Computed values

Gd-doped wurtzite GaN with Gd on 8.33% of cation sites, (0001) film, -2% biaxial strain, Ga44Gd4N48 SQS cell, homogeneous polarization switching via the h-BN-like structure by r2SCAN meta-GGA (remark: not checked against measurements) => polarization switching barrier 571.2 meV per formula unit, reaction energy of polarization switching, E_final − E_initial, without dopant rearrangement 0.4 meV per formula unit
HfO2:Ba (Pca2₁, 3.12% cation-site substitution, 1.56% of O sites vacant for charge balance), (111) film, -2% biaxial strain, one Hf31BaO63 SQS, lowest-barrier unconstrained switching path found, 32 f.u. by r2SCAN meta-GGA (remark: not checked against measurements) => polarization switching barrier 28.7 meV per formula unit
wurtzite Ga0.75Sc0.25N with La on 12.5% of the cation sites, stress-free, one quasi-random Ga30Sc12La6N48 cell, uniform polarization reversal through the layered hexagonal structure by DFT (PBEsol) (remark: not checked against measurements) => polarization switching barrier 204.9 meV per formula unit, reaction energy of polarization switching, E_final − E_initial, without dopant rearrangement 4.5 meV per formula unit, spontaneous polarization Ps (half the switched charge along c) 108.1 μC/cm2
B-doped wurtzite Ga0.75Sc0.25N with B on 8.33% of cation sites, fully relaxed, one Ga32Sc12B4N48 SQS, lowest unconstrained polarization switching pathway found for 48 f.u. by HSE06 on r2SCAN+rVV10 geometries (remark: not checked against measurements) => polarization switching barrier 75.0 meV per formula unit
wurtzite GaN with Lu on 8.33% of the cation sites, (0001) film at +1% biaxial strain, one quasi-random Ga44Lu4N48 cell, uniform polarization reversal through the layered hexagonal structure by DFT-LDA (remark: not checked against measurements) => polarization switching barrier 462.7 meV per formula unit, reaction energy of polarization switching, E_final − E_initial, without dopant rearrangement 0.0 meV per formula unit, spontaneous polarization Ps (half the switched charge along c) 126.9 μC/cm2
ZrO2:Lu (Pca2₁, 6.25% cation-site substitution, 1.56% of O sites vacant for charge balance), fully relaxed, one Zr30Lu2O63 SQS, lowest unconstrained polarization switching pathway found for 32 f.u. by r2SCAN+rVV10 (remark: not checked against measurements) => polarization switching barrier 27.0 meV per formula unit
polar orthorhombic (Pca21) HfO2 with Y on 3.12% of the cation sites and Nb on 3.12% of the cation sites, stress-free, one quasi-random Hf30YNbO64 cell, uniform polarization reversal with the polar and spacer layers swapping roles by HSE06 on r2SCAN+rVV10 geometries (remark: not checked against measurements; may be too low, as this method's own top may lie elsewhere; another path to the same state is lower) => polarization switching barrier 41.7 meV per formula unit
ZrO2:Cd (Pca2₁, 3.12% cation-site substitution, 1.56% of O sites vacant for charge balance), unstressed, one Zr31CdO63 SQS, uniform polarization inversion, polar → tetragonal → reversed polar by HSE06 on r2SCAN+rVV10 geometries (remark: not checked against measurements) => polarization switching barrier 30.7 meV per formula unit